Calculated properties

When interstitial Mn in CuAu-ordered InGaSb2 (P-4m2) is calculated with the study of a defect (r2SCAN+rVV10, against HSE06's band edges), the defect's formation energy in mid-gap, under the growth that favours it is 1.59 eV and the interstitial's formation energy in mid-gap, from its element is 1.30 eV.
We ran the study of a defect (r2SCAN, against HSE06's band edges, with one trapped carrier's self-interaction removed) on interstitial beryllium (Be$_\text{i}$) in lead zirconium titanium oxide (Pb$_{5}$Zr$_{2}$Ti$_{3}$O$_{15}$) (Pmm2) and found that its defect's formation energy in mid-gap, under the growth that favours it is 1.39 eV and its interstitial's formation energy in mid-gap, from its element is -2.07 eV.
We ran the study of a defect (r2SCAN, against HSE06's band edges) on a substitutional chromium impurity (Cr$_\text{Si}$) in open-framework Si (Si24) (Cmcm) and found that its defect's formation energy in mid-gap, under the growth that favours it is 3.17 eV and its defect's formation energy in mid-gap on its cheapest site, under the growth that favours it is 3.17 eV.
We ran the study of a defect (r2SCAN, against HSE06's band edges) on interstitial Fe in Mg2C (Fm-3m) and found that its defect's formation energy in mid-gap, under the growth that favours it is 3.60 eV and its interstitial's formation energy in mid-gap, from its element is 3.60 eV.
We ran the study of a defect (r2SCAN+rVV10, against HSE06's band edges, with one trapped carrier's self-interaction removed) on interstitial phosphorus (P$_\text{i}$) in magnesium mercury telluride (Mg$_{3}$HgTe$_{4}$) (P$\bar{4}$3m) and found that its defect's formation energy in mid-gap, under the growth that favours it is 2.33 eV and its interstitial's formation energy in mid-gap, from its element is 2.32 eV.
When a cobalt-on-copper substitution (Co$_\text{Cu}$) in CuGaTeSe (I2$_{1}$2$_{1}$2$_{1}$) is calculated with the study of a defect (r2SCAN+rVV10, against HSE06's band edges), the defect's formation energy in mid-gap, under the growth that favours it is 0.40 eV.
When Hg on Al's site in Sr2Al2O5 (Ima2) is calculated with the study of a defect (r2SCAN, against HSE06's band edges, with one trapped carrier's self-interaction removed), the defect's formation energy in mid-gap, under the growth that favours it is 0.15 eV.
We ran the study of a defect (r2SCAN+rVV10, against HSE06's band edges) on an arsenic-on-tellurium substitution (As$_\text{Te}$) in zinc telluride (ZnTe) (P6$_{4}$22) and found that its defect's formation energy in mid-gap, under the growth that favours it is 0.10 eV.
We ran the study of a defect (r2SCAN, against HSE06's band edges, with one trapped carrier's self-interaction removed) on Ge on N's site in BN (F-43m) and found that its defect's formation energy in mid-gap, under the growth that favours it is 11.01 eV.
We ran the study of a defect (r2SCAN, against HSE06's band edges, with one trapped carrier's self-interaction removed) on a zirconium-on-arsenic substitution (Zr$_\text{As}$) in AsIO$_{5}$ (Cc) and found that its defect's formation energy in mid-gap, under the growth that favours it is 1.01 eV.
We ran the study of a defect (r2SCAN, against HSE06's band edges) on a carbon-on-oxygen substitution (C$_\text{O}$) in samarium magnesium palladium oxide (Sm$_{2}$MgPdO$_{6}$) (P2$_{1}$/c) and found that its defect's formation energy in mid-gap, under the growth that favours it is 8.48 eV.
We ran the study of a defect (r2SCAN+rVV10, against HSE06's band edges) on a bismuth-on-sulfur substitution (Bi$_\text{S}$) in Hg$_{2}$Cd$_{3}$SeS$_{4}$ (I$\bar{4}$m2) and found that its defect's formation energy in mid-gap, under the growth that favours it is 2.31 eV and its defect's formation energy in mid-gap on its cheapest site, under the growth that favours it is 2.31 eV.
When a nickel-on-silicon substitution (Ni$_\text{Si}$) in Ag$_{2}$CdSiTeSe$_{3}$ (Cm) is calculated with the study of a defect (r2SCAN+rVV10, against HSE06's band edges), the defect's formation energy in mid-gap, under the growth that favours it is 1.18 eV.
When a platinum-on-aluminum substitution (Pt$_\text{Al}$) in Ag$_{2}$Al$_{2}$SeS$_{3}$ (C2) is calculated with the study of a defect (r2SCAN, against HSE06's band edges), the defect's formation energy in mid-gap, under the growth that favours it is 2.66 eV.
We ran the study of a defect (r2SCAN, against HSE06's band edges, with one trapped carrier's self-interaction removed) on interstitial Cu in InNbO4 (P2/c) and found that its defect's formation energy in mid-gap, under the growth that favours it is 1.34 eV and its mid-gap cost of interstitial Cu from its element is 1.34 eV.
When a copper-on-zinc substitution (Cu$_\text{Zn}$) in Zn$_{2}$SiO$_{4}$ phase IV is calculated with the study of a defect (r2SCAN, against HSE06's band edges), the defect's formation energy in mid-gap, under the growth that favours it is 0.61 eV.
We ran the study of a defect (r2SCAN, against HSE06's band edges) on interstitial phosphorus (P$_\text{i}$) in dysprosium niobium oxide (DyNbO$_{4}$) (I4$_{1}$/a) and found that its defect's formation energy in mid-gap, under the growth that favours it is 2.60 eV and its interstitial's formation energy in mid-gap, from its element is 1.97 eV.
We ran the study of a defect (r2SCAN+rVV10, against HSE06's band edges) on interstitial lithium (Li$_\text{i}$) in BiSb$_{3}$Te$_{6}$ (R$\bar{3}$m) and found that its defect's formation energy in mid-gap, under the growth that favours it is 0.49 eV and its interstitial's formation energy in mid-gap, from its element is -1.16 eV.
When a platinum-on-indium substitution (Pt$_\text{In}$) in indium aluminum arsenide (In$_{3}$AlAs$_{4}$) (P$\bar{4}$3m) is calculated with the study of a defect (r2SCAN+rVV10, against HSE06's band edges), the defect's formation energy in mid-gap, under the growth that favours it is 2.66 eV.
We ran the study of a defect (r2SCAN, against HSE06's band edges) on interstitial oxygen (O$_\text{i}$) in indium tin selenide (In$_{4}$SnSe$_{4}$) (Pa$\bar{3}$) and found that its defect's formation energy in mid-gap, under the growth that favours it is 0.99 eV and its interstitial's formation energy in mid-gap, from its element is -1.77 eV.
When Pt on B's site in MgB7 (Imma) is calculated with the study of a defect (r2SCAN, against HSE06's band edges), the defect's formation energy in mid-gap, under the growth that favours it is 4.03 eV.
When a sodium-on-lanthanum substitution (Na$_\text{La}$) in La$_{2}$O$_{2}$(O$_{2}$) (C2/m) is calculated with the study of a defect (r2SCAN, against HSE06's band edges, with one trapped carrier's self-interaction removed), the defect's formation energy in mid-gap, under the growth that favours it is -0.63 eV and the defect's formation energy in mid-gap on its cheapest site, under the growth that favours it is -0.63 eV.
We ran the study of a defect (r2SCAN, against HSE06's band edges) on Cu on Zn's site in CdZnS2 (P-4m2) and found that its defect's formation energy in mid-gap, under the growth that favours it is 0.45 eV.
When interstitial copper (Cu$_\text{i}$) in perovskite CaTiO$_{3}$ (Pnma) is calculated with the study of a defect (r2SCAN, against HSE06's band edges), the defect's formation energy in mid-gap, under the growth that favours it is 2.39 eV and the interstitial's formation energy in mid-gap, from its element is 2.39 eV.
When interstitial cobalt (Co$_\text{i}$) in zirconium tin oxide (Zr$_{3}$SnO$_{8}$) (P$\bar{4}$3m) is calculated with the study of a defect (r2SCAN, against HSE06's band edges), the defect's formation energy in mid-gap, under the growth that favours it is 2.39 eV and the interstitial's formation energy in mid-gap, from its element is 2.39 eV.
When interstitial silver (Ag$_\text{i}$) in MgGa$_{2}$GeN$_{4}$ (I$\bar{4}$2m) is calculated with the study of a defect (r2SCAN, against HSE06's band edges), the defect's formation energy in mid-gap, under the growth that favours it is 5.11 eV and the interstitial's formation energy in mid-gap, from its element is 5.11 eV.
When a tin-on-tellurium substitution (Sn$_\text{Te}$) in cadmium zinc telluride (Cd$_{2}$ZnTe$_{3}$) (Cc) is calculated with the study of a defect (r2SCAN+rVV10, against HSE06's band edges, with one trapped carrier's self-interaction removed), the defect's formation energy in mid-gap, under the growth that favours it is 1.83 eV and the defect's formation energy in mid-gap on its cheapest site, under the growth that favours it is 1.79 eV.
We ran the study of a defect (r2SCAN+rVV10, against HSE06's band edges) on interstitial Zn in Cu2InGaTe2Se2 (C2) and found that its defect's formation energy in mid-gap, under the growth that favours it is 2.39 eV and its interstitial's formation energy in mid-gap, from its element is 1.56 eV.
When Cr on Zr's site in ZrO2 (Pca21) is calculated with the study of a defect (r2SCAN, against HSE06's band edges), the defect's formation energy in mid-gap, under the growth that favours it is 0.73 eV.
When a magnesium-on-arsenic substitution (Mg$_\text{As}$) in As$_{2}$Te$_{2}$Se (R$\bar{3}$m) is calculated with the study of a defect (r2SCAN+rVV10, against HSE06's band edges), the defect's formation energy in mid-gap, under the growth that favours it is 0.41 eV.
When interstitial palladium (Pd$_\text{i}$) in cadmium antimonide (CdSb$_{2}$) (I4$_{1}$22) is calculated with the study of a defect (r2SCAN+rVV10, against HSE06's band edges), the defect's formation energy in mid-gap, under the growth that favours it is 0.91 eV and the interstitial's formation energy in mid-gap, from its element is -0.14 eV.
We ran the study of a defect (r2SCAN, against HSE06's band edges) on Sc on Pt's site in Zr3Pt3Sb4 (I-43d) and found that its defect's formation energy in mid-gap, under the growth that favours it is 4.12 eV.